[r2SCAN+rVV10//rev-vdW-DF2] the reaction Rh(C2H5)Cl2* + H* → RhCl2* + C2H6* on Rh(111) (remark: the same calculation in rev-vdW-DF2 missed its lab check; the slab's lower magnetic state isn't used): activation barrier from the separately adsorbed reactants = 0.83 eV
[optB88-vdW//rev-vdW-DF2] CH3CH* + O* -> CH2CH* + OH* on Ru (10-11) (remark: the same calculation in rev-vdW-DF2 missed its lab check): activation barrier from the separately adsorbed reactants = 1.31 eV
[optB88-vdW//rev-vdW-DF2] CH3CH2C(O)CHCCC* + O* -> CH3CHC(O)CHCCC* + OH* on Ir (211) (remark: the same calculation in rev-vdW-DF2 missed its lab check): activation barrier from the separately adsorbed reactants = 1.63 eV
[r2SCAN+rVV10//rev-vdW-DF2] the reaction CH3N(CH)CH2* + O* → CH3N(CH)CH* + OH* on Mo(110) (remark: the same calculation in rev-vdW-DF2 missed its lab check): activation barrier from the separately adsorbed reactants = 1.46 eV
[RPBE//rev-vdW-DF2] the reaction Ti(CH3)I3* + H* → TiI3* + CH4* on Al-terminated γ-TiAl(110): activation barrier from the separately adsorbed reactants = 1.51 eV
[RPBE//rev-vdW-DF2] reaction SiBr* + H* → HBr* + Si* on Si-terminated hexagonal MoSi2(10-11): activation barrier from the separately adsorbed reactants = 1.71 eV
[optB88-vdW//rev-vdW-DF2] the reaction AlH3Cl* + Rh(CO)2* → RhH(CO)2* + AlH2Cl* on Al/Rh-terminated RhAl(110) (remark: the same calculation in rev-vdW-DF2 missed its lab check; the saddle has no imaginary mode on a rigid slab): activation barrier from the separately adsorbed reactants = 1.05 eV
[r2SCAN+rVV10//rev-vdW-DF2] elementary step TiBr4* + AlCl3* → AlBrCl3* + TiBr3* on Al-terminated Al3Ti(110) (remark: the same calculation in rev-vdW-DF2 missed its lab check; may include the slab's own magnetism; the program warned about an electronic state; close to its periodic image, so may depend on the cell's size): activation barrier from the separately adsorbed reactants = 1.08 eV
[rev-vdW-DF2] elementary step Al(CH3)2BrCl* + TaBr4* → Ta(CH3)Br4* + Al(CH3)BrCl* on Al-terminated Al3Ta(110) (remark: this method missed its lab check; only an estimate, as no saddle converged): activation barrier from the separately adsorbed reactants = 1.86 eV
[r2SCAN+rVV10//rev-vdW-DF2] reaction Ti(N(CH3)2)2Cl2* + H* → Ti(N(CH3)2)2Cl* + HCl* on Si-terminated C54-TiSi2(111) (remark: the same calculation in rev-vdW-DF2 missed its lab check): activation barrier from the separately adsorbed reactants = 1.98 eV
[rev-vdW-DF2] CH3N(CH)CHCN(CH3)CH3* + O* -> CH3N(CH)CHCN(CH2)CH3* + OH* on Co (0001) (remark: this method missed its lab check): activation barrier from the separately adsorbed reactants = 1.30 eV
[optB88-vdW//rev-vdW-DF2] CH3CH2OH* + Cl* -> CH3CH2O* + HCl* on W (110) (remark: the same calculation in rev-vdW-DF2 missed its lab check; a lower path, on which other bonds change too, may exist): activation barrier from the separately adsorbed reactants = 1.29 eV